compound	system	functional	minimum Cr–P interatomic distance in charge state +1 [Å]	magnitude of the Cr displacement from its lattice site for defect charge +1 [Å]	minimum Cr–P interatomic distance in charge state 0 [Å]	magnitude of the Cr displacement from its lattice site for defect charge 0 [Å]	minimum Cr–P interatomic distance in charge state -1 [Å]	magnitude of the Cr displacement from its lattice site for defect charge -1 [Å]
zinc-blende boron phosphide	Cr incorporated on the B sublattice	DD-RSH-CAM	2.18	0.19	2.20	0.15	2.20	0.11